Crystal  System  Theory  Remark  Result
amorphous HfO2 with 6.7 OH per nm²  recoil ejection of Hf(OH) from the surface, kick along the outward normal to the group Hf(OH) as a whole, which has 5 Hf-O bonds to the surface and whose Hf lies 3.64 Å below the highest atom, 1.19 nm² cell at 0 K, one trajectory after a recoil of 21.96 eV, the departing fragment being the kicked atoms with any ligands that hung on them, less any that have broken away  r2SCAN molecular dynamics  may be off, as the trajectory didn't conserve energy well; a learned potential made the glass  rise of the departing fragment (at 259.5 fs) 6.51 Å
Si(111):H (1 H per top Si) + 1.7 HF/nm²  recoil ejection of Si from the surface, kick along the outward normal to the Si atom and not to its ligands, which has 1 Si-Si, 2 Si-F and 1 Si-H bonds to the surface or its ligands and lies 0.65 Å below the highest atom, 1.15 nm² cell at 0 K, one trajectory after a recoil of 5.19 eV, the departing fragment being the kicked atoms with any ligands that hung on them, less any that have broken away  r2SCAN molecular dynamics  may be off, as the trajectory didn't conserve energy well  rise of the departing fragment (at 21.96 fs) 0.50 Å; rise of the departing fragment (at 49.67 fs) 1.01 Å; rise of the departing fragment (at 81.43 fs) 1.51 Å; rise of the departing fragment (at 118 fs) 2.00 Å
H-modified Cu(111) (9.1 H nm⁻² added to the bare surface)  recoil ejection of CuH from the surface, CuH incl. shared ligands, outward surface-normal recoil of 5.359 eV (one trajectory), 9 Cu-Cu, 1 Cu-H, 2 H-Cu surface bonds, Cu 0.93 Å below the top atom, 0.66 nm² cell, 0 K, fragment: kicked atoms plus attached ligands, detached ones removed  r2SCAN molecular dynamics  -  rise of the departing fragment (at 13.99 fs) 0.55 Å; rise of the departing fragment (at 27.11 fs) 1.04 Å; rise of the departing fragment (at 40.23 fs) 1.51 Å; rise of the departing fragment (at 55.63 fs) 2.01 Å; rise of the departing fragment (at 75.43 fs) 2.53 Å; rise of the departing fragment (at 99.63 fs) 3.02 Å
OH-terminated a-InGaZnO4, reconstructed, then dosed with HCl at 0.9 nm⁻²  recoil ejection of InCl from the surface, 10.08 eV kick of the InCl group as a whole away from the surface along its normal, attached through 5 In-O bonds, In 1.94 Å below the topmost atom, 1.16 nm² cell at 0 K, one trajectory, fragment = kicked atoms with any co-departing ligands, minus dropped ones  r2SCAN molecular dynamics  may be off, as the trajectory didn't conserve energy well; a learned potential made the glass  rise of the departing fragment (at 176.8 fs) 3.50 Å; rise of the departing fragment (at 233.8 fs) 4.01 Å; rise of the departing fragment (at 285.92 fs) 4.50 Å; rise of the departing fragment (at 342.76 fs) 5.00 Å
AlN(0001), with NH2 on three in four of the top Al atoms and NH3 on the rest, then modified (NH2 replaced by F: 1.0 per nm²)  recoil ejection of AlF from the surface, 15.69 eV kick of the AlF group as a whole away from the surface along its normal, attached through 3 Al-N bonds, Al 2.52 Å below the topmost atom, 1.00 nm² cell at 0 K, one trajectory, fragment = kicked atoms with any co-departing ligands, minus dropped ones  r2SCAN molecular dynamics  may be off, as the trajectory didn't conserve energy well  rise of the departing fragment (at 90.61 fs) 3.50 Å; rise of the departing fragment (at 175.72 fs) 4.00 Å; rise of the departing fragment (at 211.72 fs) 4.52 Å; rise of the departing fragment (at 236.56 fs) 5.00 Å; rise of the departing fragment (at 265.68 fs) 5.52 Å
rearranged form of amorphous SiO2 with F  recoil ejection of SiF from the surface, kick along the outward normal to the group SiF as a whole, which has 3 Si-O bonds to the surface and whose Si lies 1.22 Å below the highest atom, 1.45 nm² cell at 0 K, one trajectory after a recoil of 23.14 eV, the departing fragment being the kicked atoms with any ligands that hung on them, less any that have broken away  r2SCAN molecular dynamics  a learned potential made the glass  rise of the departing fragment (at 5.57 fs) 0.53 Å; rise of the departing fragment (at 11.29 fs) 1.02 Å; rise of the departing fragment (at 18.46 fs) 1.53 Å; rise of the departing fragment (at 26.48 fs) 2.01 Å; rise of the departing fragment (at 37.3 fs) 2.53 Å; rise of the departing fragment (at 50.9 fs) 3.02 Å